- AuLi (space group Pmma): PBEsol+D3(BJ) (remark: doubtful) calculated band-gap energy 0.00 eV
- CaTa2O6 (space group P4/mmm, No. 123), constrained to the SrTa2O6 lattice: hybrid DFT (HSE06) calculated band-gap energy 3.47 eV [expt.: unstrained CaTa2O6 (phase not stated): band gap = 4.0 eV]
- Ta3CN2 (space group Cm): TPSS calculated band-gap energy 0.00 eV
- InAl4PSb4 (space group R3m, No. 160): HISS calculated band-gap energy 0.70 eV
- SnPb3F4Br4 (space group Cm, No. 8), -0.8% axial strain in the [010] direction: GW (G0W0 from r²SCAN) calculated band-gap energy 3.73 eV
- MgAl2GeN4 (space group I-42m): MS2 calculated band-gap energy 3.67 eV
- CaBeF4 (space group I4_1/a, No. 88), +5.4% shear, axes [110] and [001]: PBE0 calculated band-gap energy 11.12 eV
- AlPSnS (space group P3m1, No. 156): HSE06+D3 calculated band-gap energy 1.65 eV
- ScCuOTe (space group P4/nmm, No. 129): DD-RSH-CAM calculated band-gap energy 1.36 eV
- BaCaBeSb2 (space group Cmc2_1, No. 36): optB86b-vdW calculated band-gap energy 0.18 eV
- ScAgSe2 (space group R3m, No. 160): hybrid DFT (HSE06) calculated band-gap energy 1.79 eV
- Nb2CSeTe (space group Cm, No. 8): HSE03 calculated band-gap energy 0.00 eV
- Sr2Y (space group I4/mmm, No. 139), constrained to the Sr2Ca lattice: hybrid DFT (HSE06) calculated band-gap energy 0.00 eV
- KVCl6 (space group F-43m, No. 216): hybrid DFT (HSE06) calculated band-gap energy 1.99 eV
- LiThNSe (space group R-3m, No. 166), +2.25% shear, axes [11-20] and [1-100]: PBE0-1/3 calculated band-gap energy 4.06 eV
- LaTiPt2Zn (space group I-4m2), +2.25% biaxial strain in the (100) plane: DFT (LDA) calculated band-gap energy 0.00 eV